Simulation summary

4H-silicon carbide (No. 186), complex formed by a substitutional vanadium impurity at the Si site and a C vacancy, 4H polytype, charge +2, spin 1/2, on the hexagonal site of C and the quasi-cubic site of Si, about Cs symmetry, nucleus: Si with 4 C at 1.87 to 1.89 Å, 3.11 Å from the atom with the most spin, mean of 2 alike by PBEsol on HSE06 geometries (remark: the isotropic part lacks core polarization) → ²⁹Si Fermi contact term -17.3 MHz, A_dip(²⁹Si) (A∥ = A_iso + 2A_dip) -1.45 MHz